Simulation summary

crystal  case  method  remark  result
(101) face of α-cristobalite (SiO$_{2}$) bearing 4.9 single silanols (≡Si–OH) per square nanometre  reaction Y-O-H* + SiH(NMe2)3 → Y-O-SiH(NMe2)2* + HNMe2 (next cycle's ligand exchange; following O-H* + YCp3 → O-Y(C5H5)2* + CpH and then O-Y(C5H5)2* + H2O → O-Y(C5H5)(OH)* + CpH and then O-Y(C5H5)(OH)* + H2O → O-Y(OH)2* + CpH; the grafted Y is bonded to three O and one OH of the surface), simulation cell of area 1.63 nm²  HSE06-D3(BJ)//r2SCAN+rVV10  a surface group had already gained or lost an atom, unlike in the equation; the reference surface relaxed to a lower form; the starting fragment isn't quite the equation's  computed thin-slab band gap including surface states before the reaction 6.22 eV; top of the slab's occupied states referenced to vacuum before the step -7.60 eV; E$_{LUMO}$ of the slab vs. vacuum (before the step) -1.38 eV; computed thin-slab band gap with surface states for the activated complex 3.87 eV; computed final-state band gap E$_{g}$ of the thin slab (with surface states, without any gas-phase product) 4.29 eV; E$_{HOMO}$ − E$_{vac}$ of the slab after the reaction step with any gaseous product removed -5.86 eV
dimerized Ge(100)-(2×1) with one terminal Ge-Br bond per dimer atom  etch step Br2(g) → Br (on a further Ge) + Br (on the site's neighbour Ge and the site's own Ge), with the surface's Ge-Ge (the named bond) parted (the first reaction of Br2 near the Ge-Ge back bond of (*Ge)2(*GeBr)GeBr), in-plane cell area of 1.28 nm²  HSE06-D3(BJ)//r2SCAN+rVV10  its k-points omit Γ, so the gap may be too wide  computed band gap of the thin slab before the reaction step, including surface states 1.64 eV; highest occupied orbital energy of the initial slab on the absolute vacuum scale -6.30 eV; energy of the lowest unoccupied state of the initial slab, referenced to vacuum -4.67 eV; computed electronic band gap of the thin slab in the transition structure, with surface states included 1.01 eV; computed post-reaction thin-slab bandgap (products adsorbed, surface states included) 1.54 eV
β-Si3N4(0001) with 6.0 OH and 6.0 NH per nm²  reaction O-H* + InMe3 → O-InMe2* + CH4 (first ligand exchange), 1.50 nm² cell  HSE06-D3(BJ)//r2SCAN+rVV10  one edge is a state of the slab's back  computed thin-slab band gap including surface states before the reaction 5.02 eV; top of the slab's occupied states referenced to vacuum before the step -7.26 eV; E$_{LUMO}$ of the slab vs. vacuum (before the step) -2.24 eV; computed thin-slab band gap with surface states for the activated complex 5.01 eV; computed final-state band gap E$_{g}$ of the thin slab (with surface states, without any gas-phase product) 4.86 eV; E$_{HOMO}$ − E$_{vac}$ of the slab after the reaction step with any gaseous product removed -6.38 eV
hydroxylated monoclinic HfO$_{2}$($\bar{1}$11), with 2.3 terminal OH and 2.3 bridging OH per nm²  reaction OH* + EtOH → OEt* + H2O (surface group's replacement), simulation cell of area 1.31 nm²  HSE06-D3(BJ)//r2SCAN+rVV10  -  computed thin-slab band gap including surface states before the reaction 5.93 eV; top of the slab's occupied states referenced to vacuum before the step -7.75 eV; E$_{LUMO}$ of the slab vs. vacuum (before the step) -1.82 eV; computed final-state band gap E$_{g}$ of the thin slab (with surface states, without any gas-phase product) 5.46 eV; E$_{HOMO}$ − E$_{vac}$ of the slab after the reaction step with any gaseous product removed -7.01 eV; energy of the slab's lowest unoccupied state relative to the vacuum level after reaction and removal of any gas-phase product -1.55 eV
amorphous Si$_{2}$N$_{2}$O with NH$_{2}$, OH and NH surface densities of 1.7, 3.4 and 3.4 nm⁻², respectively  etch step (*O)Si(OH)3 + H2O(g) + H2O(g) → *OH + H2O(g) + Si(OH)4(g) (H2O breaking the last Si-O back bond, with a second H2O as the proton's relay; once the site has reacted with 2 H2O), initial d(Si-O) = 1.62, 1.62, 1.63, 1.63 Å at the reacting Si, 1.62 Å bond broken, cell area 1.18 nm²  HSE06-D3(BJ)//r2SCAN+rVV10  its edge-sharing tetrahedra may be unusually reactive; one patch of a glass that a learned potential made; one site of one small amorphous model; the surface is metastable, as it has a lower form  computed electronic gap of the thin product slab (surface states included, no gas-phase products present) 5.25 eV; E$_{HOMO}$ − E$_{vac}$ of the slab (after the step, any gaseous product desorbed) -6.61 eV; slab LUMO energy vs. vacuum after reaction, with any gas-phase product removed -1.37 eV
Si(100)-2×1 slab with one OH on every dimer atom on one side of the row and one H on every dimer atom on the other  reaction O-H* + O-GaMe2* → (O)2GaMe* + CH4 (later ligand exchange; following O-H* + GaMe3 → O-GaMe2* + CH4; the grafted Ga is bonded to one O and one OH of the surface), simulation cell of area 1.18 nm²  r2SCAN+rVV10  its k-points omit Γ, so the gap may be too wide  computed thin-slab band gap including surface states before the reaction 1.52 eV; computed thin-slab band gap with surface states for the activated complex 1.52 eV; computed final-state band gap E$_{g}$ of the thin slab (with surface states, without any gas-phase product) 1.51 eV
clean AlN(0001)-2×2 with Al adatoms  reaction B(C2H5)3(g) → B(C2H5)2* + C2H5* (dissociative adsorption; B(C2H5)2 goes to the Al adatom and C2H5 to the Al rest atom) at an adatom and the nearest rest atom (bare Al and bare Al), 1.00 nm² cell  HSE06-D3(BJ)//r2SCAN+rVV10  its k-points omit Γ, so the gap may be too wide  computed thin-slab band gap including surface states before the reaction 1.88 eV; top of the slab's occupied states referenced to vacuum before the step -4.66 eV; E$_{LUMO}$ of the slab vs. vacuum (before the step) -2.78 eV; computed thin-slab band gap with surface states for the activated complex 1.95 eV; computed electronic gap of the thin slab model with its surface states after reaction and before any product desorbs 1.66 eV
bare α-Al2O3(0001)  reaction SiH2(NEt2)2 → SiH2(NEt2)* + NEt2* (dissociative adsorption), 1.37 nm² cell  HSE06-D3(BJ)//r2SCAN+rVV10  the saddle may be that of another motion  computed thin-slab band gap with surface states for the activated complex 3.44 eV
clean Si(001)-2×1, strained by +1.5% in its plane  neutral P atom on Si's site, simulation cell of area 2.44 nm²  HSE06-D3(BJ)//r2SCAN+rVV10  its electronic state is in doubt; its k-points omit Γ, so the gap may be too wide; the reference's carrier lies at the surface, so it depends on that one's depth  computed E$_{g}$ of the slab (surface states included), P in the sixth atomic layer 0.15 eV; highest occupied level of the slab (with P in the sixth atomic layer, relative to vacuum) -4.89 eV; lowest unoccupied level of the slab (with P in the sixth atomic layer, relative to vacuum) -4.74 eV; computed gap of the thin slab with its surface states (with P in the ninth atomic layer) 0.14 eV; highest occupied level of the slab (with P in the ninth atomic layer, relative to vacuum) -4.88 eV; lowest unoccupied level of the slab (with P in the ninth atomic layer, relative to vacuum) -4.74 eV
amorphous Ta$_{2}$O$_{5}$ with a surface OH density of 4.7 nm⁻²  etch step *Ta + *OH + HBr(g) → *Ta-Br + H2O(g) (HBr turning OH into H2O), one Ta whose initial Ta–O distances are 1.86, 1.90, 1.93, 1.97, 2.16, 2.17 Å, in a 1.27 nm² cell  HSE06-D3(BJ)//r2SCAN+rVV10  one patch of a glass that a learned potential made; the saddle covers only a later part of the step; the surface is metastable, as it has a lower form  computed electronic band gap of the thin slab in the transition structure, with surface states included 3.99 eV
monoclinic ZrO$_{2}$ (001) surface without adsorbates  etch step *OH + *OH → *O + H2O(g) (H2O forming from OH and a neighbouring OH; once the site has reacted with 2 HF), in-plane cell area of 1.07 nm²  HSE06-D3(BJ)//r2SCAN+rVV10  the initial surface may have a lower form; the surface is metastable, as it has a lower form  computed band gap of the thin slab before the reaction step, including surface states 5.07 eV; highest occupied orbital energy of the initial slab on the absolute vacuum scale -8.15 eV; energy of the lowest unoccupied state of the initial slab, referenced to vacuum -3.08 eV
bare MgO(100)  etch step PF3(g) → F (on 2 Mg) + PF2 (on 2 Mg and 1 O), with the surface's Mg-O parted (PF3 breaking its P-F bond), 1.41 nm² cell  HSE06-D3(BJ)//r2SCAN+rVV10  -  computed band gap of the thin slab before the reaction step, including surface states 4.86 eV; highest occupied orbital energy of the initial slab on the absolute vacuum scale -6.12 eV; energy of the lowest unoccupied state of the initial slab, referenced to vacuum -1.26 eV
pristine (110) facet of AlAs  reaction GaCl3(g) → GaCl2* + Cl* (dissociative adsorption; GaCl2 goes to the As atom and Cl to the Al atom) at two bonded surface atoms (bare Al and bare As), simulation cell of area 1.36 nm²  HSE06-D3(BJ)//r2SCAN+rVV10  its k-points omit Γ, so the gap may be too wide  computed thin-slab band gap including surface states before the reaction 2.20 eV; top of the slab's occupied states referenced to vacuum before the step -6.00 eV; E$_{LUMO}$ of the slab vs. vacuum (before the step) -3.80 eV
4H-SiC(0001) with a monolayer of OH bonded atop the surface Si atoms, one per Si  reaction O-H* + TiCl4 → O-TiCl3* + HCl (first ligand exchange), simulation cell of area 0.98 nm²  HSE06-D3(BJ)//r2SCAN+rVV10  on the hexagonally stacked one of this polytype's two terraces  computed thin-slab band gap including surface states before the reaction 3.38 eV; top of the slab's occupied states referenced to vacuum before the step -6.31 eV; E$_{LUMO}$ of the slab vs. vacuum (before the step) -2.92 eV; computed thin-slab band gap with surface states for the activated complex 3.08 eV; computed final-state band gap E$_{g}$ of the thin slab (with surface states, without any gas-phase product) 3.28 eV; E$_{HOMO}$ − E$_{vac}$ of the slab after the reaction step with any gaseous product removed -7.56 eV
(100) surface of Si$_{0.5}$Ge$_{0.5}$ in the 2×1 reconstruction with one F at each end of every dimer  etch step F2(g) → F (on a further Ge) + F (on the site's neighbour Si and a further Ge), with the surface's Si-Ge parted (the first reaction of F2 near the Si-Si back bond of (*Si)2SiF2; once the site has reacted with 1 F2), near the site: one Si that starts bonded to Si at 2.33, Ge at 2.39, Ge at 2.39 and Ge at 2.40 Å, 1.22 nm² cell  HSE06-D3(BJ)//r2SCAN+rVV10  its k-points omit Γ, so the gap may be too wide; one random arrangement of the alloy  computed band gap of the thin slab before the reaction step, including surface states 1.91 eV; highest occupied orbital energy of the initial slab on the absolute vacuum scale -7.36 eV; energy of the lowest unoccupied state of the initial slab, referenced to vacuum -5.45 eV; computed electronic band gap of the thin slab in the transition structure, with surface states included 1.59 eV; computed post-reaction thin-slab bandgap (products adsorbed, surface states included) 1.63 eV
diamond(111) with one F on each top C atom  etch step (*C)3CF + HF(g) → (*C)2CF2 + *CH (HF breaking the C-C back bond), in-plane cell area of 0.88 nm²  HSE06-D3(BJ)//r2SCAN+rVV10  its k-points omit Γ, so the gap may be too wide  computed band gap of the thin slab before the reaction step, including surface states 3.47 eV; highest occupied orbital energy of the initial slab on the absolute vacuum scale -9.03 eV; energy of the lowest unoccupied state of the initial slab, referenced to vacuum -5.56 eV; computed electronic band gap of the thin slab in the transition structure, with surface states included 3.31 eV; computed post-reaction thin-slab bandgap (products adsorbed, surface states included) 3.41 eV